DFT results

We ran r2SCAN on YSc4O (No. 63) and found that its formation enthalpy is -0.9 eV atom⁻¹.